First-principles data

Q: What does PBE0 give for Au<sub>2</sub>BaO<sub>4</sub> in I4<sub>1</sub>/a, tetragonal?
A: The calculated minimum direct energy gap is 3.857 eV.

Q: What does DD-RSH-CAM give for I<sub>6</sub>Na<sub>2</sub>Te in P-31m, trigonal?
A: The calculated minimum direct energy gap is 3.313 eV.

Q: What does HSE06 hybrid DFT give for monoclinic AgCNS ([010], [100] shear strain component = +1.5%)?
A: The calculated minimum direct energy gap is 3.927 eV, the E<sub>strained</sub> − E<sub>unstrained</sub> is 0.139 meV per atom and the stress in shear is 0.156 GPa.

Q: What does r2SCAN meta-GGA give for Cs2H2FCl3 in Fmm2 (+2.4% uniaxial strain along [100])?
A: The calculated minimum direct energy gap is 5.396 eV.